Computed values

According to r²SCAN, intermetallic Mg2Co3Ni (R-3m) has a reflectance (450 nm) of 60 %, a reflectance (550 nm) of 61 %, a reflectance (633 nm) of 66 % and a reflectance (650 nm) of 67 %.